the Co/Si-terminated CoSi2(110) surface covered by a layer of H atoms (9.9 H atoms/nm²) was studied in r2SCAN+rVV10 on rescaled rev-vdW-DF2 geometries (remark: the same calculation in rev-vdW-DF2 missed its lab check on pure metals; metastable, as a structure with another adatom moved lies lower), where its Ē_ads per H atom (½ H2(g) reference, negative = exothermic) equals -0.43 eV.
a layer of atomic H on the Si-terminated MnP-type RhSi(011) surface (axes b < a < c, 10.1 H atoms/nm²) was studied in RPBE on rescaled rev-vdW-DF2 geometries (remark: the same calculation in rev-vdW-DF2 missed its lab check on pure metals), where its Ē_ads per H atom (½ H2(g) reference, negative = exothermic) equals -0.21 eV.